DFT results

formula, system, method, remark, "initial-state ΔBE(Zr 3d) due to the defect (single atom, lower ΔBE of 2 site types 2.7 Å from defect center) [eV]", "initial-state Zr 3d core-electron binding energy shift (ΔCEBE) induced by the defect on one atom lying 2.7 Å from its centre, the higher in value of 2 classes at that radius [eV]", "initial-state Zr 3d binding energy shift due to the defect, for a single atom 2.9 Å from the defect centre [eV]", "initial-state Ti 2p binding energy shift due to the defect, for a single atom 2.9 Å from the defect centre [eV]", "initial-state O 1s binding energy shift due to the defect, for a single atom 3.1 Å from the defect centre [eV]", "initial-state Ti 2p binding energy shift due to the defect, for a single atom 3.1 Å from the defect centre [eV]"
amorphous ZrO2 sandwiched between TiN(001) electrodes with 5.2 additional O atoms/nm², "interstitial H (2.0 Å into the amorphous ZrO2 from the electrode's outer plane; nearest its centre are H at 0.0 Å, O at 1.0 Å and O at 2.0 Å) in a stack", PBEsol on r2SCAN geometries, atoms' shifts narrowly missed their lab check; one small model of the interface, -0.06, 0.02, 0.04, 0.04, 0.03, 0.03